DFT results

r2SCAN predicts that an H atom (neighbours Zn at 1.73 Å (which has 4 O); nearest O at 2.42 and 2.46 Å) with the most spin in its sphere at interstitial H (charge 0; as H on metal; nearest metals Zn at 1.7 Å, Zn at 2.7 Å, Zn at 2.8 Å, Ga at 2.9 Å and Zn at 3.0 Å) in InGaZnO4 in the amorphous phase (remark: a learned potential made the glass; this form is never the stable one in HSE06) has a ¹H Fermi contact hyperfine coupling of 1036 MHz, a principal ¹H hyperfine coupling constant of least magnitude of 1035 MHz, a ¹H HFCC (intermediate-magnitude principal component) of 1036 MHz and a strongest principal hyperfine coupling to the hydrogen-1 nucleus of 1039 MHz.